Simulation summary

[PBEsol] W3Ag2 in C2/m, (110) surface, 8.4 Å film (remark: doubtful: the cells may differ in a second way, such as a distortion that only some of them made, so their differences needn't come from the stated change): surface formation energy = 2.31 J/m²
[HSE06] Mg4La2IrCu in Amm2, neutral Ir interstitial, 24-atom cell: average DOS within approximately ±0.4 eV of the Fermi level = 0.450 states/eV per atom
[TPSS] Sb4S3Te3 in P2/m, sheet, 3 layers (remark: doubtful: the gap is so narrow that the bands may be crossed or inverted): computed band gap = 0.03 eV
[r2SCAN] In4GaAl2As7 in R3m, neutral In self-interstitial (In(i)), 42-atom cell: max. displacement of host atoms = 2.423 Å